DFT results

r2SCAN meta-GGA run on monoclinic HfO₂, Sn_{Hf}–Nᵢ pair, charge +3, atom: N with 3 O at 1.39 to 1.43 Å, 1 Sn at 2.29 Å and 2 Hf at 2.81 to 2.85 Å, part of the defect finished: N Bader charge q (ground state) = 0.41 e
r2SCAN on r2SCAN+rVV10 geometries run on (2×2)-O_fcc/Ir(111) at θ_O = 0.25, N atom (bonded to 2 C and Ta; N-C 1.40 to 1.46 Å, N-Ta 2.07 Å; one of 3 alike) of intact adsorbed Ta(NMe2)5, coverage 0.98 per nm² (remark: at best metastable, as a reacted form is lower) finished: ground-state QTAIM charge of N = -1.26 e, Bader charge of N with the core hole (hole charge included) = -1.21 e, Bader electrons gained by the adsorbate upon core-hole creation (overestimates the charge transfer) = 0.57, highest minus lowest initial-state N 1s core-level shift (CLS) among like atoms = 0.16 eV